Simulation summary

Compound, Space group, System, Theory, Remark, Hole effective mass (harmonic mean over directions) [m0]
BaTa₂Se₂S₄, "Cm, no. 8", at 1 GPa, PBEsol, -, 0.401
Hg₃Mg₅S₇Se, "P3m1, no. 156", -1% biaxial strain in the (0001) plane, rSCAN, -, 0.487
Ba₂InGaO₅, "Cm, no. 8", +0.5% biaxial strain in the (001) plane, mBJ, -, 4.044
SrCuSeF, "P4/nmm, no. 129", +1.5% biaxial strain in the (001) plane, PBEsol+D3(BJ), doubtful, 0.625
thortveitite (Sc2Si2O7), C2/m, at 2.5 GPa, PBEsol, doubtful, 3.003
carbon dioxide-III, "Cmce, no. 64", at 8 GPa, OFR2, -, 2.052
C₅FeO₅, "C2/c, no. 15", at 3 GPa, LDA, doubtful, 5.388
BaSbH, "P1, no. 1", -3% biaxial strain in the (010) plane, PBEsol, doubtful: the gap is so narrow that the bands may be inverted, 0.344